freestanding ZrO2 membrane with (110) faces and 6 cation layers, derived from the tetragonal P42/nmc polymorph, indices referred to a 3.6 × 3.6 × 5.2 Å cell, 1 O adsorbed as peroxide per 26 Å² surface cell on each side
functional: HSE06 on r²SCAN+rVV10 geometries
remark: not checked against measurements; it may have no barrier to the lower form; only metastable
surface energy per unit area (mean of both faces, relative to the crystal and free O2 at 0 K): 1.8 J m⁻²
energy with respect to the bulk monoclinic (P21/c) phase and isolated O2 at 0 K: 591.0 meV per cation
energy to add oxygen from O2 to the adsorbate-free film as peroxide, per added atom (negative if downhill): 0.028 eV
absolute electrostatic potential energy difference between the vacuum regions on either side of the slab: 0.00 eV
ΔIP vs. bare film (bulk VBM reference, mean of both surfaces): 0.01 eV

unsupported slab model of β-Ga2O3(001) built from 6 cation layers of the C2/m crystal, indexed on a 12.2 × 3.0 × 5.8 Å cell, 2×1 cell, with 1 × (O replaced by 2 F) on each face per 37 Å² cell
functional: PBEsol on r²SCAN+rVV10 geometries
remark: not checked against measurements
surface energy per unit area (mean of both faces, relative to the crystal and free HF and H2O at 0 K): 0.7 J m⁻²
energy relative to the bulk β (C2/m) phase and free HF and H2O at 0 K: 133.2 meV per cation
E(products) − E(reactants) per O replaced by 2 F when the clean slab reacts with HF and liberates H2O: -1.697 eV
absolute electrostatic potential energy difference between the vacuum regions on either side of the slab: 0.00 eV